{"formula": "RhAuCu2", "sg": "P4/mmm", "xc": "PET-OMAD-S (machine-learned potential)", "polycrystalline shear modulus in the Voigt-Reuss-Hill approximation [GPa]": 60.93, "modulus of elasticity (Hill average) [GPa]": 163.9, "elastic modulus C11 [GPa]": 277.6, "elastic modulus C12 [GPa]": 125.2, "elastic modulus C13 [GPa]": 150.6, "elastic modulus C33 [GPa]": 195.5}
{"formula": "YBiO2I2", "sg": "P4mm", "case": "sheet, 2 layers", "xc": "HSE06+D3", "mean distance to the closest neighbouring atom [Å]": 2.629, "thickness between the outermost atoms [Å]": 15.64, "average interlayer spacing [Å]": 9.558}
{"formula": "MgNb4O10", "sg": "P1, triclinic", "case": "Zr at the Nb position (site 4 of 4), 1 in 8", "xc": "HSE06 hybrid DFT", "remark": "doubtful: it includes the strain energy of another functional's geometry", "substitutional energy [eV]": -1.98}
{"formula": "Nb2RuCo3", "sg": "P6_3/mmc, hexagonal", "case": "(10-10) slab, 4.1 Å film", "xc": "HSE06 hybrid DFT", "remark": "doubtful: it includes the strain energy of another functional's geometry", "surface formation energy [J m-2]": 2.27}
{"formula": "C40 TaSi2", "sg": "P6422", "case": "Re substituting for Ta, 1 in 18", "xc": "r2SCAN+SOC", "electronic DOS in a window of about ±0.4 eV centered on the Fermi energy [states/eV per atom]": 0.274}
{"formula": "C15 LaIr2", "experimental value": "a = 7.688 Å (C15 Cu2Mg type)", "xc": "r2SCAN meta-GGA", "length of lattice vector a [Å]": 7.702, "calculated density [g cm⁻³]": 15.22, "mean distance to the closest neighbouring atom [Å]": 2.880, "mean nearest-neighbour (NN) distance of iridium for a coordination number of 6 [Å]": 2.723}
{"formula": "Ta4CN", "sg": "C2/m", "case": "(010) surface, 4.6 Å film", "xc": "HSE06 hybrid DFT", "remark": "doubtful: it includes the strain energy of another functional's geometry", "surface formation energy [J m-2]": 3.37}
{"formula": "LuCr4Al8", "sg": "I4/mmm", "xc": "DFT (PBEsol)", "length of lattice vector a [Å]": 8.778, "c lattice constant [Å]": 5.006}
{"formula": "In2Se", "sg": "Cmcm, orthorhombic", "xc": "SOGGA", "electronic DOS in a window of about ±0.2 eV centered on the Fermi energy [states/eV per atom]": 0.277}
{"formula": "PbSn3Te4", "sg": "Cmmm, orthorhombic", "case": "In at the Sn position (site 1 of 2), 1 in 12", "xc": "SevenNet-0 (machine-learned potential)", "substitutional energy [eV]": 0.03}
{"formula": "In3Al2NP4", "sg": "Cm, monoclinic", "xc": "r2SCAN+rVV10", "conduction-band effective mass [m_0]": 0.13}
{"formula": "LaNb2O6", "sg": "C2/m, monoclinic", "xc": "SevenNet-l3i5 (machine-learned potential)", "bulk modulus K [GPa]": 121}